First-principles data

At the r2SCAN+rVV10 level, the band of the rock of CH3 bonded to Si (mixed with the antisymmetric Si-C stretch of CH3 bonded to Si; the 3rd highest in wavenumber of 3 such; 2 modes per cell) at the reacting site after the step SiMe3(NMe2) → SiMe3* + NMe2* on bare α-quartz SiO₂(0001) surface, dangling bonds closed by siloxane bridges (A_cell = 1.4 nm²) (remark: such values missed their lab check in r2SCAN+rVV10; the product may have lower forms) shows an intensity-weighted mean harmonic frequency of 687 cm-1 and a harmonic band position after H → D exchange of 544 cm-1.
At the DFT (PBEsol) level, the band of the torsion of CH3 bonded to N (mixed with the skeletal bend at Hf bonded to three N and Si; rock of CH3 bonded to N; 4 modes per cell) at the reacting site after the step Si-H* + Hf(NMe2)4 → Si-Hf(NMe2)3* + HNMe2 on 4H-SiC(0001), with one H on each top Si atom (1.0 nm² cell) (remark: not checked against measurements; the product may have lower forms) shows an absolute IR intensity A per cell (E-field perpendicular to the surface) of 18 km/mol.
According to CCSD(T)//ωB97X-D3(BJ), the gas-phase dissociative electron attachment e⁻ + SbH2(OtBu) → SbH(OtBu) + H⁻ (remark: not checked against measurements) has a 0 K thermochemical threshold energy of 1.99 eV.
According to HSE06 on r2SCAN geometries, Re on Si's site at the 30° Shockley partial in Si in Fd3̄m, cubic (Burgers vector 1/6⟨112⟩, line along ⟨110⟩, glide plane (111), core structure: glide set, with its core atoms paired along the line, one defect per 15.4 Å of line) (remark: the same calculation in r2SCAN missed its lab check) has a defect–dislocation binding energy at EF = EV + 0.16 eV, positive for attraction of 0.55 eV and a defect–dislocation binding energy at EF = EV + 1.11 eV, positive for attraction of 0.46 eV.
According to DFT (r2SCAN), an In atom (bonded to 5 O; 2.57 Å from the defect) at an O vacancy (charge +2; the missing O was bonded to 3 In and 1 Zn; nearest metals Zn at 2.1 Å, In at 2.4 Å, In at 2.5 Å, In at 2.6 Å and In at 3.1 Å) in indium zinc oxide (amorphous, 5 In per 1 Zn) (remark: not checked against measurements; a learned potential made the glass; without the cell's charged background, about 0.2 eV higher per unit of positive charge; with the core hole its sign may differ) has an In 1s binding energy shift in the initial-state approximation, relative to the In mean in the pristine film of 0.07 eV and an initial-state ΔBE(In 1s) vs. the same atom without the defect of -0.21 eV.
At the hybrid DFT (HSE06) level, P_O in monoclinic Ga₂O₃ (oxygen site having 3 gallium neighbours, mean distance 1.87 Å, excess of spin-up over spin-down worth 1 μB at charge +2 and 0 μB at charge +1, charge +2 relaxed to a metastable form) (remark: one charge is never the lowest (negative U)) shows a ΔQ in the one-dimensional configuration coordinate diagram (+2/+1) of 2.47 amu^½ Å and a max. atomic displacement, +2/+1 of 0.17 Å.
At the DFT (r2SCAN) level, a free-standing 0.57 nm thick (001) film of TaP in I4₁md, tetragonal (non-symmetric slab, 4 layers of atoms, tantalum-terminated upper face decorated with ordered nitrogen adatoms (9 nm⁻²), at 300 K, current parallel to the less resistive <100> axis in the film plane) (remark: not checked against measurements) shows a conductance per unit width in the ballistic limit (Fermi energy shifted by -0.2 eV) of 7.78 G₀/nm, a conductance per unit width in the ballistic limit (Fermi energy shifted by -0.1 eV) of 8.25 G₀/nm, a conductance per unit width in the ballistic limit (Fermi energy shifted by +0.1 eV) of 4.76 G₀/nm and a conductance per unit width in the ballistic limit (Fermi energy shifted by +0.2 eV) of 3.92 G₀/nm.
At the PBEsol on HSE06 geometries level, Ti on Al's site next to Zn on Al's site in wurtzite AlN in P63mc (charge -1, spin 1/2, about Cs symmetry, nucleus: Al with 4 N at 1.86 to 1.89 Å, 3.01 Å from the atom with the most spin, mean of 2 alike) shows a ²⁷Al quadrupolar coupling constant of -3.33 MHz and a site spin magnetisation (Voronoi-cell integration) of 0.007 electrons.
At the HSE06 ΔSCF on r2SCAN geometries level, Sc on Al's site in zinc-blende AlAs in F-43m (charge 0, atom: Al with 4 As at 2.45 to 2.46 Å, 4.1 Å from the defect) (remark: such values missed their lab check, which had only other elements; one k-point can split like atoms by about 0.3 eV) shows an Al 2p core-level shift relative to the perfect crystal of 0.01 eV.
At the DFT (PBEsol) level, an ordered alloy with Sb on 1 of 16 Ru sites in Ru in P6₃/mmc, hexagonal (P6̄m2 Ru₁₅Sb cell, zero net charge, [0001] tensile loading, transverse and shear stresses relaxed) (remark: not checked against measurements; earlier instabilities weren't tested; the pure host has one before its peak) shows an ideal tensile strength (ITS, first local maximum in true stress) of 35.8 GPa, a nominal tensile strain at the stress maximum of 11.2 % and a change in ideal tensile strength relative to the pure host of -25.0 %.
According to rev-vdW-DF2//r2SCAN+rVV10, the reaction O-H* + SnH4 → O-SnH3* + H2 (first ligand exchange) on hydroxylated rutile SnO₂(110) (4.7 terminal OH nm⁻², 4.7 bridging OH nm⁻²) (lateral cell area of 1.29 nm²) (remark: r2SCAN+rVV10 missed its lab check on barriers; sensitive to the slab's thickness) has an Ea (relative to the adsorbed state) of 1.01 eV, a transition state energy with respect to the isolated reactants of 0.76 eV, a reverse barrier from the adsorbed products of 1.03 eV and a maximum uphill energy along the full pathway through desorption, from any state to any later one of 1.01 eV.
According to r2SCAN+rVV10, an F atom (in FXe; bonded to Xe) of reacted XeF2 (split into FXe (on O) and F (on Zn)) on fluorinated wurtzite ZnO(10-10), with 11.9 F per nm² (coverage 0.75 per nm²) (remark: the surface is metastable, as it has a lower form; other products may be lower) has a fluorine–xenon bond length of 1.99 Å and a Δz above the uppermost heavy atom of the adsorbate-free surface of 2.4 Å.
At the DFT (r2SCAN) level, Si_Ta substitutional defect in amorphous Ta₃₉Al₁₄N₄₇ (averaged over the different sites) (remark: not checked against measurements; a learned potential made the glass; some hops don't start from their lowest state; only 2 sites gave a value; sites were chosen for an easy hop of the host's atom) shows a binding energy to a neighboring Ta vacancy (positive = attractive) of 0.15 eV and an excess activation energy of vacancy-mediated hopping over Ta's own (hop barrier difference less vacancy binding) of -0.64 eV.
According to DFT (r2SCAN), cation-codoped polar orthorhombic HfO₂ containing Sc (6.25% of cation sites) and V (6.25% of cation sites) (fully relaxed Hf₂₈Sc₂V₂O₆₄ supercell, one special quasi-random structure) (remark: not checked against measurements; uncertain, as one strain is very soft) has a B_VRH of 170 GPa and a polycrystalline shear modulus in the Hill approximation of 91 GPa.
According to harmonic transition-state theory on RPBE//rev-vdW-DF2, the reaction CH3CH2OH* → CH3CH2O* + H* on Ir(111) precovered with 2.5 Me-amd per nm² (1.61 nm² cell, Me-amd: N,N'-dimethylacetamidinate) (remark: any barrier to entering the layer is left out) has a log10 of the reactive sticking coefficient at 300 °C, neglecting site blocking by the layer of -11.7.
At the rev-vdW-DF2 level, the reaction MoO2I2* + BH2* → MoO2I* + BH2I* on Mo(111) (remark: this method missed its lab check; a bond is so stretched that an adsorbate may be little more than its pieces; the path's real top is probably higher; only an estimate, as no saddle converged; the top lies below the separated reactants or products) shows a transition-state energy relative to the separately adsorbed reactants of 1.44 eV.